First-principles data

compound; system; method; normal stress σ at a strain of 33.75% [GPa]; normal stress σ at a strain of 34.5% [GPa]; normal stress σ at a strain of 36% [GPa]; normal stress σ at a strain of 39% [GPa]; normal stress σ at a strain of 42% [GPa]
perfect-lattice fcc Cu; pulled normal to (-1-15) at 0 K with the lateral lattice held and no shear, in its smallest cell, which allows no slip, tension positive; r2SCAN; 24.6; 24.6; 24.5; 24.3; 23.8